- Bi4 Rh1 (P4/nbm): r2SCAN+rVV10 V/N 27 A^3/atom